DFT results

Formula, Space group, Functional, Hole mass (harmonic mean over directions) [m_e]
Bi2STeBr2, P3m1, r2SCAN+D3(BJ), 1.309